Computed values

According to r2SCAN+D4, Ta₄SeS (P4mm, #99) has a G of 55 GPa and a Young's modulus (Y) of 135 GPa.

According to RPBE, Fe₂TiSi (Fm3̄m, #225) (compare: elements) has a V_0 (RPBE) of 11.75 Å3/atom and a RPBE enthalpy of formation ΔH_f at 0 K of -0.629 eV atom⁻¹.

According to r²SCAN, AgPd2GaSe4 (Pmmn) has a ρ of 6.94 g/cm³, a decomposition energy (negative if stable) of 79 meV/atom and a cohesive energy of 3.39 eV atom⁻¹.

At the r²SCAN level, KYPt₄ (R3̄m, #166) shows a magnetic moment of 0.00 Bohr magnetons per atom.

According to r2SCAN+rVV10, Cd3BeTe4 (P63mc) has a ρ of 5.71 g/cm³, a decomposition energy (negative if stable) of 22 meV/atom and a cohesive energy of 2.72 eV atom⁻¹.

According to the study of a defect (r2SCAN, against HSE06's band edges, with one trapped carrier's self-interaction removed), N_O in KBa₇V₄O₁₆TeI (P1, #1) has a ΔE_f of the defect at midgap under optimal growth conditions for its formation of 0.80 eV.

According to r²SCAN, BiScTeO₆ (P3̄1c, #163) has an atomic volume of 13.5 Å3/atom.

According to r2SCAN+rVV10, Ag2CdSnSe3S (Cm) has a ρ of 5.58 g/cm³, a decomposition energy (negative if stable) of 18 meV/atom and a cohesive energy of 3.18 eV atom⁻¹.

At the r2SCAN+rVV10 level, Ca3Zn2As2Se2 (R-3m) shows a ΔH_f of -1.48 eV atom⁻¹.

At the r²SCAN level, ZrOsIrAl (F4̄3m, #216) shows a magnetic moment of 0.00 Bohr magnetons per atom.

At the r2SCAN+rVV10 level, Bi₂Se₃ (bismuth selenide) (P6₃mc, #186) shows a sliding barrier ΔE_slide of 1.82 meV Å⁻² and a sliding energy barrier (higher value if there are two interlayer gaps) of 1.82 meV Å⁻².

According to r2SCAN with spin-orbit coupling, FeSi-type RuSi (P213) (temperature: 300, doping: 20) has a conductivity effective mass at an electron concentration of 10²⁰ cm⁻³ and 300 K of 1.60 m_0, a doping-optimized n-type power factor at room temperature for a 10 fs scattering time of 63.0 μW/(cm K²), a (S²σ)_max for electron doping along the highest-PF axis (CRTA, τ = 10 fs, T = 300 K) of 63.0 μW/(cm K²), a conductivity effective mass at a hole concentration of 10²⁰ cm⁻³ and 300 K of 1.99 m_0, a power factor S²σ at optimal hole doping at room temperature for a relaxation time of 10 fs of 20.0 μW/(cm K²) and a p-type PF_max (best axis, 300 K, τ = 10 fs) of 20.0 μW/(cm K²).

At the r2SCAN+rVV10 level, Sb₄TeSe₅ (P2₁/c, #14) shows a ΔH_f of -0.25 eV atom⁻¹.

At the r²SCAN level, Ba4Cu7Sc2AlO6 (Imm2) shows a ΔH_f of -1.83 eV atom⁻¹.

At the r²SCAN level, MgZnO₂ (Fd3̄m, #227) shows a ΔH_f of -2.25 eV atom⁻¹.

At the TASK level, SrLa₂Ga₂O₇ (I4/mmm, #139) shows a calculated band gap E_g of 4.46 eV.

According to r2SCANh, Mg₈Be₈PbSn₁₅P₃₂ (I4̄, #82) has a calculated E_g (with SOC) of 1.51 eV, a ρ of 3.78 g/cm³ and a decomposition energy (negative if stable) of 43 meV/atom.

According to r²SCAN, Hf₂Zr₆C₅O₄ (C2/m, #12) has an atomic volume of 13.0 Å3/atom.

At the HSE level, LiBaPdAlS₄ (I4̄, #82) shows an atomic volume of 21.6 Å3/atom.

At the HSE level, GePoO4 (I41/amd) shows a calculated band gap E_g of 4.40 eV.

At the r²SCAN level, the (101̄1) facet of Re₂O₇ (rhenium(VII) oxide) (R3̄, #148) shows a surface energy per unit area of 0.08 J/m^2.

According to r²SCAN, the Sr₂GeVO₆ (310) surface (I4/mmm, #139) has a surface energy per unit area of 0.93 J/m^2.

According to r2SCAN+U, CuTa₁₂Mo₁₁O₄₈ (Fmmm, #69) has a calculated band gap E_g of 0.74 eV.

At the r²SCAN level, the Ag₃₇Pb₂ (0001) surface (P3̄, #147) (slab: large) shows a DFT-r2SCAN adsorption energy of atomic sulfur of 0.12 eV.

According to r²SCAN, WMo₃ (Fm3̄m, #225) has a B_0 of 285 GPa.

At the r2SCAN+rVV10 level, LiNiCuZnSb₂ (I2₁2₁2₁, #24) shows a ρ of 7.01 g/cm³, a decomposition energy (negative if stable) of 49 meV/atom, a cohesive energy of 3.25 eV atom⁻¹ and a density of states at the Fermi level of 0.38 per eV per atom.

According to G0W0 with spin-orbit coupling, ScInSi₂Se₆ (R3, #146) has a calculated band gap E_g of 2.46 eV.

At the r²SCAN level, HfTi₇O₁₆ (P4̄2m, #111) shows a B_0 of 198 GPa.

At the r²SCAN level, NiZn₃ (I4/mmm, #139) shows a magnetic moment of 0.00 Bohr magnetons per atom.

At the r2SCAN+rVV10 level, BaPaN2 (Fd-3m) shows a magnetic moment of 0.00 Bohr magnetons per atom.

At the r2SCAN+rVV10 level, K₂SnTe₅ (I4/mcm, #140) shows an atomic volume of 34.4 Å3/atom.

At the r²SCAN level, the (112) surface of Cu2CdGe4S10 (I-42d) shows a surface energy per unit area of 0.52 J/m^2.